Simulation summary

crystal	symmetry	system	theory	remark	result
NbN	-	(11-20) film, about 9 Å thick, with Al for the outermost Nb	DFT-PBE	doubtful	density of electronic states g(E) within roughly 0.2 eV on either side of the Fermi level 0.152 states/eV per atom
tetragonal BiOI	P4/nmm	sheet, 3 layers	r2SCAN+D3(BJ)	-	cleavage energy Ecl 0.27 J m-2